Formula & Symmetry & System & Theory & Remark & Result \\
\hline
Au1 Ga1 O1 Te1 & R3m & at 2 GPa & DFT (LDA) & - & theoretical electronic band gap 0.00 eV \\
zinc-blende InSb & - & +0.8% uniaxial strain along [111] & RPBE & - & strain energy per atom 0.402 meV per atom; uniaxial stress σ (positive in tension) 0.450 GPa \\
Hf1 Si2 Ta1 & Cmmm & - & DFT (r2SCAN) & doubtful: it includes the strain energy of another functional's geometry & heat of formation -0.31 eV atom⁻¹ \\
cubic LaAlO3 & Pm-3m & - & DFT (PBE) & - & Hill shear modulus 129.3 GPa; aggregate Young's modulus Y (VRH) 317.1 GPa; total-energy difference E − E_Imma 6.97 meV per atom; Poisson's ratio (Voigt–Reuss–Hill average) 0.226; polycrystalline longitudinal elastic wave velocity vl 7.544 km/s \\
Co3 Cu5 Ru2 & P-6m2 & -1% biaxial strain in the (10-10) plane & DFT (PBE) & - & volume 12.0 Å³ per atom \\
L12 PdAu3 & - & +3% uniaxial strain along [001] & DFT (PBEsol) & - & mass density 17.65 g/cm^3; mean nearest-neighbour distance 2.812 Å; shortest bond length from Pd to its first coordination sphere 2.812 Å; distance from Pd to its farthest first-shell neighbor 2.873 Å; mean transverse strain ε_trans -1.291 % \\
spinel MgGa2O4 & Fd-3m & - & DFT (r2SCAN) & doubtful: it includes the strain energy of another functional's geometry & total-energy difference E − E_R3m -13.02 meV per atom \\
CsRbPtCl6 & F-43m & at 2 GPa & PET-MAD-S 1.6 (machine-learned potential) & - & volume 26.3 Å³ per atom \\